Simulation summary

ZrCuSi2 [P4/nmm] / DFT (r2SCAN) / orbital-resolved DOS at EF for Zr 4d (eV⁻¹ per Zr atom): 0.70 / orbital-resolved DOS at EF for Cu 3d (eV⁻¹ per Cu atom): 0.13 / orbital-resolved DOS at EF for Si 3p (eV⁻¹ per Si atom): 0.25
TiFeTl2O6 [R3] / r2SCAN+U / orbital-resolved DOS at EF for Tl 6s (eV⁻¹ per Tl atom): 0.30 / orbital-resolved DOS at EF for Tl 6p (eV⁻¹ per Tl atom): 0.020 / orbital-resolved DOS at EF for Fe 3d (eV⁻¹ per Fe atom): 0.12 / orbital-resolved DOS at EF for Ti 3d (eV⁻¹ per Ti atom): 0.12 / orbital-resolved DOS at EF for O 2p (eV⁻¹ per O atom): 0.072
Sn4TaTi [I4/mcm] / DFT (r2SCAN) / orbital-resolved DOS at EF for Ti 3d (eV⁻¹ per Ti atom): 1.01 / orbital-resolved DOS at EF for Ta 5d (eV⁻¹ per Ta atom): 1.05 / orbital-resolved DOS at EF for Sn 5s (eV⁻¹ per Sn atom): 0.036 / orbital-resolved DOS at EF for Sn 5p (eV⁻¹ per Sn atom): 0.35
Ga2Pd4Mg [Cc] / DFT (r2SCAN) / orbital-resolved DOS at EF for Pd 4d (eV⁻¹ per Pd atom): 0.18 / orbital-resolved DOS at EF for Ga 4s (eV⁻¹ per Ga atom): 0.068 / orbital-resolved DOS at EF for Ga 4p (eV⁻¹ per Ga atom): 0.36
TiZrCSb [P-3m1] / DFT (r2SCAN) / orbital-resolved DOS at EF for Zr 4d (eV⁻¹ per Zr atom): 0.65 / orbital-resolved DOS at EF for Ti 3d (eV⁻¹ per Ti atom): 1.19 / orbital-resolved DOS at EF for C 2p (eV⁻¹ per C atom): 0.090 / orbital-resolved DOS at EF for Sb 5s (eV⁻¹ per Sb atom): 0.025 / orbital-resolved DOS at EF for Sb 5p (eV⁻¹ per Sb atom): 0.57
Cu2EuBaSb2 [P-3m1] / r2SCAN+rVV10 / orbital-resolved DOS at EF for Ba 5d (eV⁻¹ per Ba atom): 0.27 / orbital-resolved DOS at EF for Eu 5d (eV⁻¹ per Eu atom): 0.22 / orbital-resolved DOS at EF for Eu 4f (eV⁻¹ per Eu atom): 0.31 / orbital-resolved DOS at EF for Cu 3d (eV⁻¹ per Cu atom): 0.021 / orbital-resolved DOS at EF for Sb 5s (eV⁻¹ per Sb atom): 0.002 / orbital-resolved DOS at EF for Sb 5p (eV⁻¹ per Sb atom): 0.061
Sc6O [Pnma] / DFT (r2SCAN) / orbital-resolved DOS at EF for Sc 3d (eV⁻¹ per Sc atom): 0.85 / orbital-resolved DOS at EF for O 2p (eV⁻¹ per O atom): 0.033
PdYSr2O6 [P21/c] / DFT (r2SCAN) / orbital-resolved DOS at EF for Sr 4d (eV⁻¹ per Sr atom): 0.079 / orbital-resolved DOS at EF for Y 4d (eV⁻¹ per Y atom): 0.025 / orbital-resolved DOS at EF for Pd 4d (eV⁻¹ per Pd atom): 1.49 / orbital-resolved DOS at EF for O 2p (eV⁻¹ per O atom): 0.58